Simulation summary

Compound & Symmetry & System & Functional & Remark & Result \\
\hline
CaMnSn intermetallic & P4/nmm, No. 129 & (001)-oriented surface, top layer Ca, then Sn & DFT (r2SCAN) & - & surface energy γ 0.5 J m⁻² \\
kieserite-type ZnSeO$_{4}$·H$_{2}$O & - & (111)-oriented surface, top layer O, then O, from the bulk band edges & DFT (r2SCAN) & - & electron affinity χ 4.6 eV \\
orthorhombic dicalcium silicide & Pnma, No. 62 & Li$_{\mathrm{i}}$, at the chemical potential limit most favorable to the defect & r2SCAN with HSE06 band edges & - & formation energy with the Fermi level at midgap 0.74 eV \\
Sc$_{3}$Zn$_{5}$ intermetallic & I4/mmm, No. 139 & (101)-oriented surface, top layer half a plane of Zn, then Zn and Sc & DFT (r2SCAN) & - & work function φ 4.0 eV \\
chalcopyrite ZGP & I$\bar{4}$2d, No. 122 & Ge$_{\mathrm{i}}$, at the chemical potential limit most favorable to the defect & r2SCAN with HSE06 band edges & - & charge-state -3 formation energy (E$_{F}$ at the VB maximum) 9.91 eV; charge-state -4 formation energy (E$_{F}$ at the VB maximum) 12.15 eV \\
Li$_{23}$Sr$_{6}$ intermetallic & Fm$\bar{3}$m, No. 225 & (111)-oriented surface, top layer 3 Li, then 3 Sr & DFT (r2SCAN) & - & work function φ 2.8 eV \\
Y4Co4Ga & C2/m & (001) surface, ending in YCo over Y & DFT (r2SCAN) & - & mean in-plane tensile surface stress 1.3 N/m \\
zinc-blende SiGe & F$\bar{4}$3m, No. 216 & P$_{\mathrm{Ge}}$-O$_{\mathrm{i}}$ pair, ordered alloy & hybrid DFT (HSE06) & - & metastable charge-state transition level (0/1+) referenced to the VBM 1.08 eV; metastable charge-state transition level (0/1+) under the CBM 0.02 eV; metastable charge-state transition level (1-/0) referenced to the VBM 0.79 eV; metastable charge-state transition level (1-/0) under the CBM 0.30 eV \\
Si0.933Tc0.067C & F-43m & random alloy & hybrid DFT (HSE06) & - & calculated electronic band gap 0.7 eV \\
La5Zn2Sn & I4/mcm & (001) surface, ending in half a plane of Sn over 2 La & DFT (r2SCAN) & - & work function φ 3.4 eV \\
yttrium oxytungstate & P2$_{1}$2$_{1}$2$_{1}$, No. 19 & Zr$_{\mathrm{Y}}$, crystallographic site 4a located at 0.02, 0.1, 0.47 & hybrid DFT (HSE06) & further charges may be stable & charge-state transition level (0/1+) referenced to the VBM 4.07 eV; charge-state transition level (0/1+) under the CBM 0.92 eV \\
Rb$_{2}$AgNbS$_{4}$ (rubidium silver niobium sulfide) & Fddd, No. 70 & Ag$_{\mathrm{Nb}}$ & DD-RSH-CAM & - & charge-state transition level (0/1+) referenced to the VBM 1.01 eV; charge-state transition level (0/1+) under the CBM 3.21 eV; charge-state transition level (1-/0) referenced to the VBM 1.72 eV; charge-state transition level (1-/0) under the CBM 2.50 eV; charge-state transition level (2-/1-) referenced to the VBM 2.93 eV; charge-state transition level (2-/1-) under the CBM 1.29 eV \\
Ti8ON4 & P-4m2 & (101) surface, ending in Ti2ON over Ti2N2 & DFT (r2SCAN) & - & work function φ 2.8 eV \\
zincite (zinc(II) oxide) & - & Cu$_{\mathrm{Zn}}$-Li$_{\mathrm{Zn}}$ pair & hybrid DFT (HSE06) & - & net spin magnetic moment m$_{s}$ at defect charge 0 2 Bohr magnetons; net spin magnetic moment m$_{s}$ at defect charge -1 1 Bohr magnetons \\
GeO2 & P3121 & N migration by the interstitial mechanism, α-quartz, charge +3 & hybrid DFT (HSE06) & - & migration energy along [0 0 1] 0.97 eV \\
BaGeTeO6 & P312 & Ge on Te's site, in the growth that favours it most & r2SCAN with HSE06 band edges & - & charge-state 0 formation energy (E$_{F}$ at the VB maximum) 3.88 eV; charge-state -1 formation energy (E$_{F}$ at the VB maximum) 5.67 eV; charge-state -2 formation energy (E$_{F}$ at the VB maximum) 8.09 eV \\
SrCo(CO$_{3}$)$_{2}$ & P$\bar{1}$, No. 2 & (011)-oriented surface, top layer O, then O and C, from the bulk band edges & hybrid DFT (HSE06) & - & ionization potential (IP) 6.5 eV \\
ZnTaO$_{3}$F & P$\bar{1}$, No. 2 & self-localized hole & DFT (r2SCAN) & - & E$_{ST}$ 0.71 eV; E$_{t}$ − E$_{v}$ 2.14 eV; energy cost of the lattice distortion 1.43 eV; migration barrier 0.31 eV \\
Y$_{3}$Mg$_{3}$PdGa$_{2}$ intermetallic & P$\bar{6}$2m, No. 189 & (11$\bar{2}$0)-oriented surface, top layer 2 Mg, then PdGa$_{2}$ & DFT (r2SCAN) & - & work function φ 3.8 eV \\
Y$_{2}$Mo$_{4}$O$_{15}$ (yttrium molybdenum oxide) & P2$_{1}$/c, No. 14 & Cl$_{\mathrm{O}}$, site multiplicity 4, Wyckoff letter e, coordinates 0.28 0.65 0.08 & r2SCAN with HSE06 band edges & - & unpaired-spin count for q = +1 0.00; unpaired-spin count for q = 0 1 \\
SrSnSiS$_{4}$ & P2$_{1}$/m, No. 11 & (10$\bar{1}$)-oriented surface, top layer Sr, then S, from the bulk band edges & hybrid DFT (HSE06) & - & electron affinity χ 2.7 eV \\
Mn$_{2}$CoSn intermetallic & Imm2, No. 44 & Si as a dilute alloying solute & DFT (r2SCAN) & it replaces Sn; with a chemical potential of 0.0 eV for the replaced atom & solution energy referenced to the solute's elemental chemical potential -0.53 eV \\
TeSe & P1, No. 1 & (011)-oriented surface, top layer half a plane of Te, then Se & r2SCAN+rVV10 & - & mean specific surface energy 0.27 J m⁻²; average isotropic surface stress (positive = tensile) 0.4 N/m \\
β-Zr$_{2}$N$_{2}$S & - & - & DFT (r2SCAN) & - & distance to the convex hull 0.0 meV atom⁻¹; energy of cohesion 6.77 eV atom⁻¹; calculated density 5.52 g/cm^3 \\
sodium tetrachloropalladate(II) & P4/ncc, No. 130 & (100)-oriented surface, top layer Cl, then Na, from the bulk band edges & DFT (r2SCAN) & - & electron affinity χ 3.9 eV \\
Y$_{2}$NS & R$\bar{3}$m, No. 166 & (10$\bar{1}$1)-oriented surface, top layer half a plane of N, then Y & DFT (r2SCAN) & - & mean in-plane tensile surface stress -1.1 N/m \\
AcSF & P4/nmm, No. 129 & Ce$_{\mathrm{Ac}}$ & r2SCAN with HSE06 band edges & - & unpaired-spin count for q = +1 0.00; unpaired-spin count for q = 0 1 \\
KNaTe (potassium sodium telluride) & Pnma, No. 62 & N$_{\mathrm{Te}}$ & hybrid DFT (HSE06) & - & charge-state transition level (1-/0) referenced to the VBM 2.30 eV; charge-state transition level (1-/0) under the CBM 0.60 eV \\
TlNbOI$_{4}$ & C2, No. 5 & - & r2SCAN+rVV10 & - & atomic volume 32 Å3/atom \\
HgCd3Te4 & I-42m & Te on Cd's site, site 2b at 0 0 0.5 & hybrid DFT (HSE06) & - & charge-state transition level (1+/2+) referenced to the VBM 0.26 eV; charge-state transition level (1+/2+) under the CBM 0.89 eV; charge-state transition level (0/1+) referenced to the VBM 0.41 eV; charge-state transition level (0/1+) under the CBM 0.73 eV \\
SrGe$_{2}$O$_{5}$ & C2/c, No. 15 & (110)-oriented surface, top layer O, then Sr & DFT (r2SCAN) & - & calculated surface bandgap E$_{g}$ 2.16 eV \\
SrSnV$_{2}$O$_{8}$ (strontium tin vanadium oxide) & C2/c, No. 15 & Si$_{\mathrm{V}}$ & r2SCAN with HSE06 band edges & - & unpaired-spin count for q = +1 0.00; unpaired-spin count for q = 0 1; unpaired-spin count for q = -1 0.00 \\